According to optB88-vdW//rev-vdW-DF2, the reaction HCOOH* → COOH* + H* on Ru(10-15) precovered with 5.9 C2H5 per nm² (1.35 nm² cell) (remark: the same calculation in rev-vdW-DF2 missed its lab check on clean surfaces' barriers; the layer has a lower arrangement that the search missed; the search may have missed a lower arrangement of the layer; any barrier to entering the layer is left out) has an apparent activation barrier, referenced to the gas-phase reactant of 0.31 eV.
At the optB88-vdW//rev-vdW-DF2 level, the reaction SiHCl3* → SiCl3* + H* on Ni-terminated δ-Ni2Si(100) (axes b < a < c) precovered with 5.7 CO per nm² (1.05 nm² cell) (remark: the same calculation in rev-vdW-DF2 missed its lab check on clean surfaces' barriers; the layer rearranges into a higher form than its reference, and a lower one may exist) shows an apparent activation barrier, referenced to the gas-phase reactant of -0.54 eV and a transition-state destabilization relative to the clean surface, both energies referenced to the gas (positive = less stable) of 0.94 eV.
At the optB88-vdW//rev-vdW-DF2 level, dissociation of CO from adsorbed Ir(acac)(CO)₂, leaving Ir(acac)(CO)* and CO*, on Ir(111) with 11.2 Al per nm² precovered (1.61 nm² cell, acac: acetylacetonate) (remark: the same calculation in rev-vdW-DF2 missed its lab check on clean surfaces' barriers; the surface itself rearranges; the search may have missed a lower arrangement of the layer; a lower path, on which other bonds change too, may exist; DFT didn't follow the whole path) shows an apparent activation barrier, referenced to the gas-phase reactant of -3.43 eV.
According to optB88-vdW//rev-vdW-DF2, MoOF₄* → MoOF₃* + F* on Mo(110) precovered with 7.1 CH₃/nm² (1.12 nm² cell) (remark: the same calculation in rev-vdW-DF2 missed its lab check on clean surfaces' barriers; the barrier may be too high, as the path starts above the reactants' lowest state; the layer rearranges into a higher form than its reference, and a lower one may exist; any barrier to entering the layer is left out) has an apparent activation barrier, referenced to the gas-phase reactant of -1.51 eV.
At the r2SCAN+rVV10//rev-vdW-DF2 level, SiH₂Cl₂* → SiHCl₂* + H* on Cl-precovered, Si-terminated Mo₃Si(110) (8.9 Cl/nm²) (1.35 nm² cell) (remark: the same calculation in rev-vdW-DF2 missed its lab check on clean surfaces' barriers; the barrier may be too low, as DFT didn't follow the whole path) shows an apparent activation barrier, referenced to the gas-phase reactant of 1.64 eV.
According to optB88-vdW//rev-vdW-DF2, the reaction Rh(EtCp)(cod)* → Rh(EtCp)* + cod* on Rh(111) precovered with 1.3 (EtCp) per nm² (1.57 nm² cell, cod: 1,5-cyclooctadiene) (remark: the same calculation in rev-vdW-DF2 missed its lab check on clean surfaces' barriers; any barrier to entering the layer is left out; DFT didn't follow the whole path) has an apparent activation barrier, referenced to the gas-phase reactant of -0.09 eV.
According to RPBE//rev-vdW-DF2, SiH₃Cl(ads) → SiH₂Cl(ads) + H(ads) on TiSi₂(111) (C54 phase, Si termination, Br precoverage 8.8 nm⁻²) (1.36 nm² cell) (remark: the layer has a lower arrangement that the search missed; the barrier may be too high, as the path starts above the reactants' lowest state; the surface itself rearranges; counts from the reactant's rearranged layer; the top may be too high, as its layer is in a higher form than the reactant's; the search may have missed a lower arrangement of the layer; may include a further rebuilding of the surface; the layer is metastable) has an apparent activation barrier, referenced to the gas-phase reactant of 2.96 eV.
At the RPBE//rev-vdW-DF2 level, H₂(ads) → 2 H(ads) on Al/Ni-terminated NiAl(110), N(CH₃)₂ precoverage 4.3 nm⁻² (0.94 nm² cell) (remark: the barrier may be far too high, as the path may not begin at the reactant's lowest pose; any barrier to entering the layer is left out) shows an apparent activation barrier, referenced to the gas-phase reactant of 0.61 eV.
According to RPBE//rev-vdW-DF2, the reaction AlH3(N(CH3)3)* → AlH2(N(CH3)3)* + H* on Al-terminated θ-CuAl2(001) precovered with 2.2 Me-amd per nm² (1.83 nm² cell, Me-amd: N,N'-dimethylacetamidinate) (remark: the layer has a lower arrangement that the search missed; the layer rearranges into a higher form than its reference, and a lower one may exist) has an apparent activation barrier, referenced to the gas-phase reactant of 1.16 eV.
At the rev-vdW-DF2 level, the elementary step Si₃H₈* → SiH₃SiHSiH₃* + H* on CoSi₂(111) (Si termination) with CO pre-adsorbed at 3.6 per nm² (1.12 nm² cell) (remark: this method missed its lab check on clean surfaces' barriers; any barrier to entering the layer is left out) shows an apparent activation barrier, referenced to the gas-phase reactant of 0.01 eV.
According to optB88-vdW//rev-vdW-DF2, the fragmentation of surface-bound Ti(CH₃)Cl₃ into TiCl₃ and CH₃ adsorbates on Al-terminated Al₃Ti(110) after preadsorption of 10.7 × 10¹⁴ C atoms/cm² (1.4 nm² cell) (remark: the same calculation in rev-vdW-DF2 missed its lab check on clean surfaces' barriers; the layer has a lower arrangement that the search missed; the surface itself rearranges; counts from the reactant's rearranged layer; the top may be too high, as its layer is in a higher form than the reactant's; may include a further rebuilding of the surface; any barrier to entering the layer is left out) has an apparent activation barrier, referenced to the gas-phase reactant of -3.42 eV.
According to RPBE//rev-vdW-DF2, the elementary step SiH₃N(CH₃)₂* → SiH₂N(CH₃)₂* + H* on NiSi₂(111) (Si termination) with CO pre-adsorbed at 7.8 per nm² (1.15 nm² cell) (remark: the layer has a lower arrangement that the search missed; the layer is metastable; any barrier to entering the layer is left out) has an apparent activation barrier, referenced to the gas-phase reactant of 1.59 eV.
According to r2SCAN+rVV10//rev-vdW-DF2, the reaction Mo((CH3)3CN)2(N(CH3)2)2* → Mo((CH3)3CN)2(N(CH3)2)* + N(CH3)2* on Si-terminated tetragonal MoSi2(112) precovered with 4.8 Cl per nm² (1.65 nm² cell) (remark: the same calculation in rev-vdW-DF2 missed its lab check on clean surfaces' barriers; the surface itself rearranges; the layer rearranges into a higher form than its reference, and a lower one may exist; any barrier to entering the layer is left out) has an apparent activation barrier, referenced to the gas-phase reactant of -0.98 eV.
According to rev-vdW-DF2, the surface reaction SiH₂I₂_ad → SiHI₂_ad + H_ad on Si-terminated WSi₂(112) (tetragonal phase) in the presence of 6.4 coadsorbed Br per nm² (1.24 nm² cell) (remark: this method missed its lab check on clean surfaces' barriers; the layer has a lower arrangement that the search missed; the surface itself rearranges; the layer rearranges into a higher form than its reference, and a lower one may exist) has an apparent activation barrier, referenced to the gas-phase reactant of 1.27 eV.